formula & symmetry & case & theory & remark & result & observed \\
\hline
B2 AuLu & #221 & neutral Lu vacancy (VLu), 32-atom cell & WC & - & near-Fermi-level density of states (DOS, window half-width ≈ 0.4 eV) 0.560 states/eV per atom & - \\
CsCl-type RhMg & - & - & DFT (PBE) & - & near-Fermi-level density of states (DOS, window half-width ≈ 0.4 eV) 0.695 states/eV per atom & - \\
nickel trialuminide & #166 & (11-20) surface plane, 7.0 Å film & vdW-DF-cx & doubtful: it includes the strain energy of another functional's geometry & surface energy γ 1.6 J m-2 & - \\
aluminum & - & neutral vacancy (VAl), 27-atom cell, from the pure elements & DFT (PBE) & doubtful: it includes the strain energy of another functional's geometry & formation enthalpy 0.6 eV & Al (Fm-3m): vacancy formation energy 68 kJ/mol \\